DFT results

Q: What does DFT-PBE give for WC-type niobium nitride?
A: The density of states within about 0.4 eV of the Fermi level is 0.131 states/eV per atom.

Task: estimate the DFT-PBE result for C3 Ge1 [P-4m2].
Answer: lattice constant a 2.861 Å, lattice constant c 4.254 Å, density 5.180 g/cm³, mean distance to the nearest neighbour 1.729 Å and mean distance from Ge to its 4 nearest neighbours 1.914 Å

Q: What does DFT-PBEsol give for Se1 Te1 Ti1 [P3m1]?
A: The density of states within about 0.4 eV of the Fermi level is 0.443 states/eV per atom.

Q: What does DFT-PBE give for chalcopyrite copper aluminum diselenide?
A: The energy of formation is -0.63 eV/atom.